DFT results

crystal	symmetry	method	remark	energy of formation [eV/atom]
CsCrS₂O₈	P-3	WC	doubtful: it includes the strain energy of another functional's geometry	-1.71